{"compound": "amorphous InGaZnO4 of low density (4.75 g/cm³)", "system": "Zn atom (bonded to 4 O; 3.34 Å from the defect) at an O vacancy (charge +2; the missing O was bonded to 1 In, 1 Ga and 1 Zn; nearest metals Zn at 2.0 Å, In at 2.3 Å, Ga at 2.9 Å, Zn at 3.2 Å and Ga at 3.3 Å)", "method": "HSE06 on r2SCAN geometries", "remark": "such values missed their lab check; a learned potential made the glass", "⁶⁷Zn quadrupolar coupling constant C_Q [MHz]": 24.0}